First-principles data

one Sc atom on free-standing monolayer 1H-WSe2 with one Se vacancy in the upper face, at the transition state for passing through / r²SCAN+rVV10 / height above the sheet's mid-plane -0.84 Å / Bader charge of Sc 1.50 e / Hirshfeld moment of Sc 0.19 μB / net spin moment 1 μB / shortest Sc-Se distance 2.37 Å / shortest Sc-W distance 2.59 Å
electron-impact ion-pair formation from gas-phase WO2(NH2)2 giving WO(NH2)2⁺ and O⁻ / PBE0-D3(BJ)//ωB97X-D3(BJ) (remark: not checked against measurements) / thermochemical threshold energy at 0 K 12.77 eV
the first intermediate in the aqueous cleavage of the In-O bond of In(OH)2(H2O)-OSi(OH)3 (a cluster model of a silicate of In) by HF, 3 further explicit waters, etchant at 1 mol/L, a path on which the metal first binds the new group; at this point: with the bond whole and a new group other than water on the metal / ωB97M-V/SMD//B3LYP-D4 / In-O Wiberg bond order (bond to the leaving group) 0.41 / intrinsic atomic orbital charge on the central In 1.61 e / intrinsic atomic orbital charge on the leaving O -1.06 e / In-F Wiberg bond order (new bond) 0.44
bare alpha-Al2O3 (0001), F atom (bonded to C, and to Al of the surface) of intact adsorbed CF3COOH, adsorption density 0.73 nm⁻² / HSE06 ΔSCF on r²SCAN+rVV10 geometries (remark: its lab check passed, but had no case like this; at best metastable, as a reacted form is lower; a bond of the surface opens) / core-level F 1s binding energy (from the vacuum level of the adsorbate-free surface, calibrated to one measured line) 693.27 eV
polar Pca2₁ phase of HfO2 with 3.12 cat.% Mg and compensating vacancies on 1.56% of O sites, σ = 0, Hf31MgO63 SQS (one configuration), homogeneous P reversal through P4_2/nmc / r2SCAN meta-GGA (remark: not checked against measurements) / switching barrier 69.1 meV per formula unit / energy of the reversed state relative to the start, with the dopants left in place 9.5 meV per formula unit / spontaneous polarization (half the charge switched along c) 48.4 μC/cm²
reaction of aqueous NH3 with SiH(SiH3)2-H (a cluster model of silicon) that breaks the Si-H bond, with 3 extra water molecules treated explicitly, 1 mol L⁻¹ etchant, direct pathway involving no adduct / ωB97M-V/SMD//B3LYP-D4 (remark: this method missed its lab check; in ωB97M-V/SMD it lies below a neighboring minimum, so is no barrier from that side) / Gibbs energy of the second transition state relative to the separated reactants (H transfer, 25 °C) 152.8 kJ/mol
free-standing (001) slab of polar orthorhombic (Pca21) Hf0.5Zr0.5O2 with 6 cation layers, polar axis along [001], Hf and Zr ordered in alternate layers, 1×2 supercell, OH⁻ and H⁺ adsorbed on the positive and negative faces respectively, 1 of each per 53 Å² / one-shot HSE06 on r²SCAN+rVV10 orbitals and geometries (remark: not checked against measurements; includes the effect of the field from its faces' net charge; rough, as the bare film leaves this phase) / energy change from the bare film (per pair of charges put on the faces, taking up H2O, negative if favorable) -0.148 eV
tetragonal Al3Ru2 (I4/mmm), randomly distributed Ru vacancies, 6.0 defects per 100 lattice sites, i.e. 15% of the Ru sublattice / LDA on PBEsol geometries / density of states at the Fermi level 0.33 states/(eV atom)
AlH(CH3)Cl(ads) → Al(CH3)Cl(ads) + H(ads) on NiAl(110) with mixed Al/Ni termination / RPBE//rev-vdW-DF2 / activation barrier from the adsorbed reactant 0.07 eV / energy of the transition state relative to the gas-phase reactant -1.12 eV
3C-SiC (F-43m), Nb on C's site, charge +1, Nb relaxed off the site, no free-carrier scattering, 1e20 defects/cm³ / HSE06 (partly with r²SCAN force constants) + T-matrix and Boltzmann transport (remark: the same calculation in r2SCAN missed its lab check on dopants that give free carriers; the defect's scattering is probably a little low; from a small supercell, whose images affect the defect strongly) / mean phonon-defect scattering rate from the force-constant change alone (2 THz) 0.35 ns⁻¹ / mean phonon-defect scattering rate from the force-constant change alone (3 THz) 2.2 ns⁻¹ / mean phonon-defect scattering rate from the force-constant change alone (4 THz) 11 ns⁻¹ / mean phonon-defect scattering rate from the force-constant change alone (6 THz) 250 ns⁻¹ / mean phonon-defect scattering rate from the force-constant change alone (8 THz) 200 ns⁻¹ / mean phonon-defect scattering rate from the force-constant change alone (12 THz) 140 ns⁻¹
the gas-phase ion-pair formation e⁻ + Ru(Me-amd)2(CO) → Ru(Me-amd)2⁻ + CO⁺ + e⁻, Me-amd: N,N'-dimethylacetamidinato / ωB97M-V//ωB97X-D3(BJ) (remark: not checked against measurements; the double hybrid and the other functionals disagree) / thermochemical threshold energy at 0 K 15.49 eV
isolated neutral V–I atom pair, lowest state identified, atoms colliding head-on, vs. initial relative kinetic energy / scalar-relativistic Hartree-Fock (remark: not checked against measurements) / distance of closest approach (at 1000 eV) 0.617 Å / distance of closest approach (at 3000 eV) 0.4337 Å
t-Hf0.5Zr0.5O2:Sb (P42/nmc) with 18.8% Sb on the cation sublattice and 4.69% charge-compensating V_O on the O sublattice, no applied stress, one SQS realization with cell contents Hf13Zr13Sb6O61 / r²SCAN+rVV10 (remark: this method missed its lab check; the tetragonal cell is distorted, and is tetragonal only on average) / energy relative to the polar Pca21 phase -7.8 meV per formula unit
Si(100)-(2×1):H with one H bonded to each Si of every dimer, band of the symmetric C-H stretch of CH3 bonded to Si (3 modes per cell) at the reacting site after the step Si-H* + SiMe3Cl → Si-SiMe3* + HCl, 1.2 nm² per periodic cell / rev-vdW-DF2 (remark: not checked against measurements; the product may have lower forms) / infrared intensity (per cell, field normal to the surface) 11 km/mol
gaseous ZnHI, name: hydridoiodozinc / binary-encounter-Bethe (BEB) theory on Hartree-Fock orbitals with an ωB97M-V threshold (remark: not checked against measurements) / electron-impact ionization rate coefficient (Maxwellian electrons, kT = 2 eV) 5.2e-16 m³/s / electron-impact ionization rate coefficient (Maxwellian electrons, kT = 3 eV) 3.6e-15 m³/s / electron-impact ionization rate coefficient (Maxwellian electrons, kT = 5 eV) 1.9e-14 m³/s / electron-impact ionization rate coefficient (Maxwellian electrons, kT = 10 eV) 8e-14 m³/s
an isolated pair of neutral Ba and Tl atoms, lowest electronic state found, classical scattering by the repulsive part of the potential, Tl striking Ba at rest, by laboratory energy / scalar-relativistic r²SCAN (remark: not checked against measurements) / nuclear stopping cross section (at 249 eV) 755 eV Å² / nuclear stopping cross section (at 746 eV) 1450 eV Å² / nuclear stopping cross section (at 2488 eV) 2820 eV Å² / nuclear stopping cross section (at 7465 eV) 4720 eV Å²
Cu monomer on a pseudomorphic Pd monolayer supported on Cu(111) / DFT (PBEsol) (remark: not checked against measurements; the adatom is metastable, as it's lower once it enters or rearranges the surface; the adatom is partly embedded, or the surface buckles under it; the added element's arrangement is assumed) / hopping diffusion barrier in the easiest direction 0.077 eV
SiH(CH3)3 + HI → SiHI(CH3)2 + CH4 (gas-phase protonolysis) / ωB97X-D3(BJ) / Si-I distance (new bond in the first product) 2.44 Å / Si-I Mayer bond order (new bond in the first product) 1.09 / Hirshfeld charge on the Si in the first product 0.33 e / H-C distance (new bond in the second product) 1.10 Å / H-C Mayer bond order (new bond in the second product) 1.00
amorphous In-Ga-Zn oxide (In:Ga:Zn = 3:1:2), Ga atom (bonded to 4 O at 1.82 to 1.91 Å), defect-free, quenched sample 1 / HSE06 on r²SCAN geometries (remark: such values missed their lab check; a learned potential made the glass) / quadrupole coupling C_Q of ⁷¹Ga 13.1 MHz
unsupported (-111) nanosheet comprising 6 cationic layers of m-HfO2 (P21/c), bare, defects per 44 Å²: 1 Mg on Hf and 1 V_O, dopant position: cation layer 1 (surface) / r²SCAN+rVV10 (remark: not checked against measurements) / mean effective coordination number of Mg 3.9 / mean bond length of Mg 2.041 Å / mean Bader charge of Mg 1.71 e / shortest distance from Mg to O vacancy 2.33 Å / mean change in the bond vectors far from the dopants 0.01 Å
amorphous In-Zn-O with In:Zn = 1:1, In atom (bonded to 5 O; 3.91 Å from the defect) at an O vacancy holding two H (charge 0; as two H on metals; the missing O was bonded to 2 In and 1 Zn; nearest metals Zn at 1.9 Å, In at 2.0 Å, In at 2.1 Å, In at 3.1 Å and In at 3.4 Å) / LAK on r²SCAN geometries (remark: such values missed their lab check, which had only other elements; a learned potential made the glass; includes a lasting rearrangement of the glass) / quadrupole coupling C_Q of ¹¹⁵In -208 MHz
CH3C(CH)CH2(ads) → CH3C(C)CH2(ads) + H(ads) on Al-terminated RuAl(100) / rev-vdW-DF2 (remark: not checked against measurements) / reaction energy (each species adsorbed separately) 0.49 eV
gas-phase dissociation ZrCl2(OtBu) → ZrCl(OtBu) + Cl / B2GP-PLYP-D3(BJ)//ωB97X-D3(BJ) (remark: not checked against measurements; a ground state's spin is unsure) / bond dissociation energy at 0 K 5.43 eV
reaction RuCp2* + O* → Ru(cyclo[CCHCHCHCH])(Cp)* + OH* on Ru(0001) precovered with 10.1 O per nm², slab cell with a surface area of 1.59 nm² / harmonic transition-state theory on rev-vdW-DF2 (remark: this method missed its lab check on clean surfaces' barriers; includes a transfer of charge that depends on the cell, and is probably overstated; may be too fast, as any rise to the separated fragments isn't counted) / log10 of the forward rate constant in s⁻¹ (200 °C, per site at unit coverages) 0.3 / log10 of the forward rate constant in s⁻¹ (300 °C, per site at unit coverages) 2.3 / log10 of the forward rate constant in s⁻¹ (400 °C, per site at unit coverages) 3.7